Simulation summary

1. orthorhombic CaFe<sub>2</sub>C<sub>2</sub> (calcium iron carbide) in Fddd, no. 70: r2SCAN shear modulus 94.8 GPa, Young's modulus 247 GPa, Poisson ratio 0.30, density 5.32 g/cm³, hydrostatic bulk modulus 209 GPa, universal anisotropy index 0.39
2. Y4ZnInAl2 in R-3m: r2SCAN shear modulus 37.9 GPa, Young's modulus 95.2 GPa, Poisson ratio 0.26, density 5.09 g/cm³, hydrostatic bulk modulus 64.9 GPa, universal anisotropy index 2.5